Task: estimate the r2SCAN meta-GGA result for Ti3TaIn2 (#123).
Answer: formation energy -0.2 eV/atom

Task: estimate the r2SCAN meta-GGA result for Nd2LuGa5O12 (#122).
Answer: volume 12 Å³/atom

Q: What does an optimally tuned hybrid with spin-orbit coupling give for Zn2AlAsSe2 (Cmc21)?
A: The calculated band gap is 3.0 eV.

Q: What does r2SCAN meta-GGA give for Mo2Tc5Ge2 (P3m1)?
A: The formation energy is -0.1 eV/atom.